DFT results

With r²SCAN+rVV10 shifted to the HSE06 gap, we obtain for KCdAsCl6 in P312 a zero-frequency electronic refractive index of 1.91, an optical permittivity ε$_{opt}$ of 3.67, a 589 nm refractive index of 1.98, a double refraction at long wavelengths of 0.023, a Δn at 589 nm of 0.029 and a V-number of 19.

With r²SCAN shifted to the HSE06 gap, we obtain for CaNbO$_{4}$ in P$\bar{1}$, #2 a zero-frequency electronic refractive index of 1.93, an optical permittivity ε$_{opt}$ of 3.74, a 589 nm refractive index of 1.98, a double refraction at long wavelengths of 0.173, a Δn at 589 nm of 0.192 and a V-number of 31.

With r²SCAN shifted to the HSE06 gap, we obtain for RbYO$_{2}$ in R$\bar{3}$m, #166 a zero-frequency electronic refractive index of 1.82, an optical permittivity ε$_{opt}$ of 3.31, a 589 nm refractive index of 1.85, a double refraction at long wavelengths of 0.057, a Δn at 589 nm of 0.060 and a V-number of 42.

With r²SCAN shifted to the HSE06 gap, we obtain for Ag$_{2}$Ru$_{2}$O$_{7}$ in C2/m, #12 a zero-frequency electronic refractive index of 3.08, an optical permittivity ε$_{opt}$ of 9.50, a 589 nm refractive index of 3.62, a double refraction at long wavelengths of 0.690, a Δn at 589 nm of 1.373 and a direct absorption onset at α = 1 μm⁻¹ of 1.55 eV.

Calculations on GaHTe in Cm, #8 with r²SCAN+rVV10 shifted to the HSE06 gap yield a zero-frequency electronic refractive index of 2.61, an optical permittivity ε$_{opt}$ of 6.81, a 589 nm refractive index of 2.89, a double refraction at long wavelengths of 0.257, a Δn at 589 nm of 0.317 and a direct absorption onset at α = 1 μm⁻¹ of 2.88 eV.

Calculations on K$_{3}$TaF$_{8}$ in P6$_{3}$mc, #186 with r²SCAN shifted to the HSE06 gap yield a zero-frequency electronic refractive index of 1.48, an optical permittivity ε$_{opt}$ of 2.18, a 589 nm refractive index of 1.48, a double refraction at long wavelengths of 0.007, a Δn at 589 nm of 0.007 and a V-number of 84.

Calculations on SrTiF$_{5}$ in P2$_{1}$/c, #14 with r²SCAN+U shifted to the HSE06 gap yield a zero-frequency electronic refractive index of 1.52, an optical permittivity ε$_{opt}$ of 2.31, a 589 nm refractive index of 1.53, a double refraction at long wavelengths of 0.031, a Δn at 589 nm of 0.032 and a V-number of 70.

With r²SCAN shifted to the HSE06 gap, we obtain for Cs$_{2}$SeO$_{3}$ in P$\bar{3}$m1, #164 a zero-frequency electronic refractive index of 1.68, an optical permittivity ε$_{opt}$ of 2.81, a 589 nm refractive index of 1.70, a double refraction at long wavelengths of 0.073, a Δn at 589 nm of 0.078 and a V-number of 40.